HISS predicts that the point defect Cd_Ag in Ag₂NiGaF₈ (space group Cmmm) (substituted fraction x = 1/4) has a density of states N(E) averaged over approximately EF ± 0.4 eV of 0.000 states/eV per atom, a net magnetic moment of the simulation cell (spin only) of 3 μB and a max. atomic spin moment ms of 1.809 μB. N12 gives the point defect V_Ir× in ZrIr₂Zn (space group Fm3̄m) (cell size N_atoms = 32) a density of states N(E) averaged over approximately EF ± 0.4 eV of 0.292 states/eV per atom. r²SCAN+SOC gives a neutral Ba-on-Sr antisite in Ba2SrCa (space group F-43m) (32-atom cell) a density of states N(E) averaged over approximately EF ± 0.4 eV of 1.399 states/eV per atom. SOGGA11 gives the point defect Ge_B (site 1 of 4) in Al₃B₄N₆As (space group R3m) (25% Ge doping) a density of states N(E) averaged over approximately EF ± 0.4 eV of 0.168 states/eV per atom. r²SCAN+D3(BJ) predicts that orthorhombic CaNbO₃ has a density of states N(E) averaged over approximately EF ± 0.4 eV of 0.352 states/eV per atom. r²SCAN predicts that ordered Hf₀.₂Zr₀.₂Ti₀.₆N (space group I4mm) has a density of states N(E) averaged over approximately EF ± 0.4 eV of 0.410 states/eV per atom. SOGGA gives ordered Ta₀.₅Nb₀.₅Mo₅ (space group C2/m) a density of states N(E) averaged over approximately EF ± 0.4 eV of 0.549 states/eV per atom. mBEEF predicts that Zr₂NiAl₈ (space group P4/mmm) has a density of states N(E) averaged over approximately EF ± 0.4 eV of 0.356 states/eV per atom. r²SCAN gives the point defect V_Cu× (site 4 of 7) in Cu₁₄ZnGe (space group Amm2) (cell size N_atoms = 48) a density of states N(E) averaged over approximately EF ± 0.4 eV of 0.295 states/eV per atom. HSE03 gives C15 TiCo₂ a density of states N(E) averaged over approximately EF ± 0.4 eV of 0.977 states/eV per atom. HSE gives the point defect Ta_Nb× in Ti₂Ta₄Nb (space group P1̄) (cell size N_atoms = 35) a density of states N(E) averaged over approximately EF ± 0.4 eV of 1.026 states/eV per atom. r²SCAN predicts that TiSn₃S₅Se₃ (space group P1) (remark: doubtful: the average over energy may be far from the value at the Fermi level itself, and can even change the other way) has a density of states N(E) averaged over approximately EF ± 0.4 eV of 0.214 states/eV per atom.